{"formula": "amorphous Si3N4 with 4.3 F and 4.3 NH per nm²", "case": "etch step (*N)2SiF2 + Cl(g) → (*N)SiClF2 + *N• (Cl• breaking the Si-N back bond, from the Si side; once the site has reacted with 1 HF), at a site where one Si atom starts bonded to F at 1.58, F at 1.58, N at 1.73, N at 1.74 Å, 1.16 nm² cell", "xc": "r²SCAN+rVV10", "remark": "its edge-sharing tetrahedra may be unusually reactive; one patch of a glass that a learned potential made; one site of one small amorphous model; the product is barely a minimum; the surface is metastable, as it has a lower form", "new Si–Cl bond length in the product [Å]": 2.04}
{"formula": "corundum (Al2O3)", "case": "(Zn(Al)–C(O)) defect complex, charge 0, spin 1/2, about C1 symmetry, nucleus: Al with 5 O at 1.87 to 1.98 Å and 1 C at 1.94 Å, 1.94 Å from the atom with the most spin", "xc": "r²SCAN on HSE06 geometries", "remark": "this charge is never the stable one; the isotropic part lacks core polarization", "isotropic component of the aluminum-27 hyperfine interaction [MHz]": -41.1, "axial part b of the aluminum-27 hyperfine interaction (A∥ = A_iso + 2b) [MHz]": -0.64}
{"formula": "surface reaction MoCl5* + SiI3* ⟶ MoCl4* + SiClI3* on the Si-terminated Mo5Si3(110) slab", "xc": "harmonic transition-state theory on RPBE//rev-vdW-DF2", "remark": "a bond is so stretched that an adsorbate may be little more than its pieces; the saddle has no imaginary mode on a rigid slab; further bonds break past the saddle", "300 °C reverse rate constant per site at unit coverages, log10(k/s⁻¹)": -3.8}
{"formula": "reaction CO2* → CO* + O* on Ru/Si-terminated CsCl-type RuSi(110) precovered with 6.2 CO per nm²", "case": "0.97 nm² cell", "xc": "r²SCAN+rVV10//rev-vdW-DF2", "remark": "the same calculation in rev-vdW-DF2 missed its lab check on clean surfaces' barriers", "forward activation barrier from the adsorbed reactant [eV]": 0.09, "Ea of the reverse step, with the products adsorbed apart as the reference [eV]": 1.10, "ETS(covered) − ETS(clean), both relative to the gas phase [eV]": -0.22}